## Ti(CH3CH(CH3)O)(CH3C(CH3)O) adsorbed on Si-terminated C49-TiSi2(021) (axes a < c < b)
rev-vdW-DF2 results
remark: the surface itself rearranges
closest Ti(ads)–Si(surf) contact: 2.45 Å
d_min(Ti_ads-Ti_surf): 3.12 Å
closest C(ads)–Si(surf) contact: 1.98 Å
closest O(ads)–Ti(surf) contact: 2.36 Å
C-C bond length of the adsorbed species: 1.52 Å
max. Ti-O bond length (adsorbate): 1.95 Å

## Ti(NMe2)4 adsorbed on bare Si(100), with buckled dimers (p(2×2)), 0.85 intact molecules per nm²
r2SCAN+rVV10 results
remark: partly dissociated, with a bond stretched by over 18%
shortest bond length between an Ti atom of the adsorbate and an Si atom of the surface: 2.99 Å
shortest bond length between an N atom of the adsorbate and an Si atom of the surface: 1.85 Å
largest change in titanium-nitrogen bond length on adsorption: 0.355 Å
largest change in carbon-nitrogen bond length on adsorption: 0.037 Å
largest change in carbon-hydrogen bond length on adsorption: -0.010 Å

## Ti(CH3CH(CH3)O)(CH3C(CH3)O) adsorbed on Si/Ti-terminated Ti5Si3(0001)
rev-vdW-DF2 results
remark: the program warned about an electronic state
closest Ti(ads)–Si(surf) contact: 2.51 Å
d_min(Ti_ads-Ti_surf): 2.66 Å
closest O(ads)–Ti(surf) contact: 2.03 Å
closest C(ads)–Ti(surf) contact: 2.33 Å
closest H(ads)–Ti(surf) contact: 2.13 Å
r_max(C–C), adsorbate-internal bonds: 1.53 Å

## Ti(N(CH3)2)3 adsorbed on Si-terminated TiSi(210) (axes b < c < a)
rev-vdW-DF2 results
closest Ti(ads)–Si(surf) contact: 2.58 Å
d_min(Ti_ads-Ti_surf): 3.10 Å
closest N(ads)–Ti(surf) contact: 2.19 Å
d(Ti–C) in the adsorbate: 2.61 Å
max. Ti-N bond length (adsorbate): 2.13 Å
max. C-N bond length (adsorbate): 1.49 Å